First-principles data

At the r2SCAN level, a Ba4YPt3O12(1 0 0) slab (space group C2/m, no. 12) (outermost layer Ba, subsurface O) shows a WF of 3.43 eV.

According to r²SCAN with HSE06 band edges, a N_O center in layered perovskite Ca3Ti2O7 (site 8b at 0.08 0.04 0.24, in the growth that favours it most) (remark: further charges may be stable) has a formation energy (EF = Eg/2) of 2.05 eV.